| Crystal | Symmetry | Case | Functional | ε_∞ used in AMSET |
|---|---|---|---|---|
| monoclinic ordered AgGaTe0.5Se1.5 | #5 | - | perturbation theory (r2SCAN) | 8.3 |
| calcium magnesium orthosilicate olivine | - | - | perturbation theory (r2SCAN) | 2.8 |
| orthorhombic AsCdGeP | #24 | - | perturbation theory (r2SCAN) | 12.4 |
| rhombohedral ordered Mg0.5Zn0.5Te0.5S0.5 | #160 | - | perturbation theory (r2SCAN) | 5.6 |
| Cu2In2SiS6 | Cc | - | perturbation theory (r2SCAN) | 7.3 |
| orthorhombic K2SnO3 (potassium stannate) | #62 | - | perturbation theory (r2SCAN) | 3.0 |
| tetragonal GeIn2N4Zn | #121 | - | perturbation theory (r2SCAN) | 7.0 |
| Li2HgSiTe4 | I-42m | - | perturbation theory (r2SCAN) | 7.7 |
| tetragonal AgTe2Y | #113 | - | perturbation theory (r2SCAN) | 9.7 |
| CdIn2GeN4 | Pmn21 | temperature: 300, bands: hse06, carriers: holes, doping: 19 | perturbation theory (r2SCAN) | 7.2 |
| rhombohedral CdPb3Se4 | #166 | temperature: 600, bands: hse06, carriers: electrons, doping: 19 | perturbation theory (r2SCAN) | 15.2 |
| tetragonal AgKSe | #129 | - | perturbation theory (r2SCAN) | 5.5 |
| skutterudite Ge3Rh2Se3 | - | - | perturbation theory (r2SCAN) | 16.0 |
| trigonal HfSe2 (hafnium diselenide) | #164 | - | perturbation theory (r2SCAN) | 9.5 |
| tetragonal BeSb2Sn | #122 | - | perturbation theory (r2SCAN) | 14.0 |
| orthorhombic Lu2S2Te | #71 | - | perturbation theory (r2SCAN) | 6.6 |
| AgInS2 | Pna21 | - | perturbation theory (r2SCAN) | 6.4 |
| cubic ordered ZnSe0.75S0.25 | #215 | temperature: 600, bands: hse06, carriers: holes, doping: 19 | perturbation theory (r2SCAN) | 6.1 |
| Ba2InSbO6 | Fm-3m | - | perturbation theory (r2SCAN) | 4.3 |
| Mg2HgCdSe4 | I-42m | - | perturbation theory (r2SCAN) | 5.8 |
| tetragonal BCu2GaS4 | #82 | - | perturbation theory (r2SCAN) | 7.5 |
| tetragonal ordered Mg0.4Cd0.2Zn0.4Te | #119 | - | perturbation theory (r2SCAN) | 6.5 |
| monoclinic As2P6Sr5 | #12 | temperature: 600, bands: hse06, carriers: holes, doping: 19 | perturbation theory (r2SCAN) | 8.6 |
| rhombohedral ordered In0.5Ga0.5As0.5P0.5 | #160 | temperature: 600, bands: hse06, carriers: holes, doping: 19 | perturbation theory (r2SCAN) | 11.2 |